## HCOO on CH₂CHCH₂-precovered Mo(110) (2.7 CH₂CHCH₂/nm²), A = 1.12 nm²
rev-vdW-DF2 results
net Bader charge on the adsorbate: -1.38 e
work function change on adsorption: 0.00 eV
highest harmonic wavenumber of the adsorbate: 2953 cm-1

## Hf [P6₃/mmc], N at a vacancy trap site, vacancies in thermal equilibrium, NH₃ and H₂ partial pressures of 1 bar each, neglecting compound formation
r2SCAN+rVV10 on rescaled r2SCAN geometries results
remark: not checked against measurements; a site further from the vacancy may bind it more; beyond the dilute limit, so only a formal value
log10 of the solubility in N atoms per host atom (100 °C): 10.3
log10 of the solubility in N atoms per host atom (400 °C): 6.7
log10 of the solubility in N atoms per host atom (800 °C): 5.2

## indium zinc oxide (amorphous, 1 In per 5 Zn), O atom (bonded to 1 In and 3 Zn; 2.83 Å from the defect) at an O vacancy (charge +2; the missing O was bonded to 4 Zn; nearest metals Zn at 1.7 Å, Zn at 2.1 Å, Zn at 2.9 Å, Zn at 2.9 Å and Zn at 3.0 Å)
r2SCAN meta-GGA results
remark: not checked against measurements; a learned potential made the glass; without the cell's charged background, about 0.2 eV higher per unit of positive charge; with the core hole its sign may differ
initial-state O 1s binding-energy shift (relative to its element's mean in the defect-free film): 0.46 eV
initial-state O 1s binding-energy shift (relative to the same atom without the defect): 0.48 eV

## dried amorphous SiO2, with strained, exposed Si and 1.4 free OH per nm², reaction O-H* + Hf(NEtMe)4 → O-Hf(NEtMe)3* + HNEtMe (Hf(NEtMe)4 = tetrakis(ethylmethylamido)hafnium), 1.45 nm² cell, gas at 10 Pa
transition-state theory on optB88-vdW//r2SCAN+rVV10 results
remark: r2SCAN+rVV10 missed its lab check on sticking probabilities; no saddle was found; one patch of a glass that a learned potential made; the path is probably at a poor site; the slab has a lower form; with estimated vibrations
log10 of the net rate per site in s⁻¹, ignoring competing reactions (150 °C): -2.6
log10 of the net rate per site in s⁻¹, ignoring competing reactions (250 °C): 1.0
log10 of the net rate per site in s⁻¹, ignoring competing reactions (350 °C): 3.2
log10 of the net rate per site in s⁻¹, ignoring competing reactions (450 °C): 3.9

## O-decorated (213̄1) twin boundary of hcp-Ru, interstitial solute, N/A = 1.07 nm⁻²
r2SCAN meta-GGA results
shortest O-Ru distance: 1.97 Å
Bader charge of the O solute: -0.98 e
expansion normal to the boundary, relative to the clean one: 0.07 Å

## gas-phase dissociative ionization e⁻ + BCl(OtBu) → B(OtBu) + Cl⁺ + 2 e⁻
CCSD(T)//ωB97X-D3(BJ) results
remark: not checked against measurements
thermochemical threshold energy at 0 K: 15.91 eV

## zinc-blende InP [F-43m], C on In's site, neutral, 1 unpaired electron, C relaxed off the site
HSE06 (partly with r2SCAN force constants) + T-matrix and Boltzmann transport results
remark: the same calculation in r2SCAN missed its lab check; leaves out scattering by the defect's spin or reorientation
threshold defect concentration (lowering the lattice thermal conductivity at 300 K by 10%): 2.3e+18 cm⁻³
threshold defect concentration (lowering the lattice thermal conductivity at 300 K by 50%): 3.3e+19 cm⁻³

## the aqueous equilibrium [Zr(OH)4(H2O)2] + C3H4O4 ⇌ [Zr(C3H2O4)(OH)2(H2O)4], ligand, in any protonation state: malonate
PBE0-D3(BJ)/SMD//B3LYP-D4 with 12 explicit outer waters results
remark: not checked against measurements, and ωB97M-V/SMD's mean absolute error on binding constants is 1.8 log units
log10 of the equilibrium constant at 25 °C: 7.0

## Ag [Fm3̄m], substitutional In impurity (In_Ag)
DFT (PBEsol) results
remark: this method missed its lab check
change in formation energy at a hydrostatic volume change of -1.5%: 52 meV
change in formation energy at a hydrostatic volume change of +1.5%: -49 meV
change in formation energy at -2% biaxial strain in the (111) plane: 72 meV
change in formation energy at +2% biaxial strain in the (111) plane: -70 meV
change in formation energy at -1% strain under uniaxial stress along [100]: 5 meV
change in formation energy at +1% strain under uniaxial stress along [100]: -6 meV

## As dangling bond with one As, one Ga and one In back-bond near the Al₂O₃/As-terminated In₀.₅Ga₀.₅As(001) interface, 1.3 Å into the In0.5Ga0.5As from interface 1, the upper As-terminated (001) face of In0.5Ga0.5As against Al2O3, total charge 0, reaction: As-H + HF → As-F + H2
RPBE results
remark: one path at one site in one model; an end point may not be fully relaxed; more than one step, with one saddle converged; not checked against measurements
energy of the transition state relative to the neutral passivated site alone and HF in the gas: 1.57 eV

## NH₂ adsorbed on Si(100)-(2×1) with one OH and one H per dimer, all OH on the same side of the row, intact molecule, surface coverage 0.85 nm^-2
r2SCAN+rVV10 results
remark: a self-trapped state could be lower; the gap nearly closes, so it's sensitive to the cell and method; at best metastable, as a reacted form is lower in r2SCAN+rVV10; a bond of the surface opens; some Bader basins are ill defined
net Bader charge on the adsorbate: -0.77 e

## pristine tungsten (110) substrate, surface W atom (bonded to 10 W, and to Cl and Ti of the adsorbate; level with the adsorbate-free surface's top heavy atom; one of 4 alike) beside reacted TiCl4 (split into Cl2Ti (on W) and 2 × Cl (on W)), coverage 0.88 × 10¹⁴ cm⁻²
RPBE ΔSCF on r2SCAN+rVV10 geometries results
remark: its lab check passed, but had no case like this; other products may be lower
core-level W 4f7/2 binding energy (from the Fermi level, calibrated to one measured line): 31.12 eV
core-level W 4f7/2 binding-energy shift (relative to the substrate's own line): -0.27 eV

## gaseous InH2(SH)
PBE0-D3(BJ) results
dipole moment: 1.61 D
HOMO energy: -7.44 eV
calculated HOMO-LUMO gap: 5.72 eV
zero-point energy: 55.1 kJ/mol
standard entropy at 298 K: 291 J/(mol K)
harmonic wavenumber of the strongest infrared band: 1855 cm-1

## electron ionization of gaseous Ga(NCO)₂ with neutral loss of Ga(NCO) to leave NCO⁺ and 2 free electrons
B2GP-PLYP-D3(BJ)//ωB97X-D3(BJ) results
remark: not checked against measurements
thermochemical threshold energy at 0 K: 13.89 eV

## perovskite SrSnO3, (001) film at +3% biaxial strain, space group Pnma
DD-PBE0 on r2SCAN+rVV10 geometries results
remark: not checked against measurements
calculated band gap: 3.64 eV

## the reaction Mo(NH)F2* + H* → Mo(NH)F* + HF* on Mo/N-terminated β-Mo2N(001)
RPBE//rev-vdW-DF2 results
remark: this method puts whole depositions too far uphill
reaction energy (each species adsorbed separately): 1.35 eV